First-principles data

| Crystal | System | Method | a$_{iso}$(¹⁴N) [MHz] | Axial part b of the ¹⁴N hyperfine interaction (A∥ = a$_{iso}$ + 2b) [MHz] | ¹⁴N quadrupole coupling constant e²qQ/h [MHz] | Atomic spin population (Voronoi partitioning) [electrons] |
|---|---|---|---|---|---|---|
| AlN | complex formed by N-site S and Al-site Hf, charge +1, spin 1/2, about Cs symmetry, nucleus: N with 3 Al at 1.86 to 1.88 Å and 1 Hf at 2.11 Å, 2.11 Å from the atom with the most spin | DD-PBE0 on HSE06 geometries | -1.15 | 2.15 | -0.69 | 0.053 |
| hexagonal BN | complex formed by B-site Si and N-site O, at the measured lattice, charge +1, spin 1/2, about Cs symmetry, nucleus: N with 2 B at 1.43 to 1.44 Å and 1 Si at 1.68 Å, 1.68 Å from the atom with the most spin, mean of 2 alike | PBEsol on HSE06 geometries | 17.3 | 3.63 | -1.21 | 0.066 |